formula	space group	case	theory	cell volume per atom [A^3/atom]
NbWGeSi3	Amm2	+3.6% biaxial strain in the (100) plane	PET-OMat-S (machine-learned potential)	15.5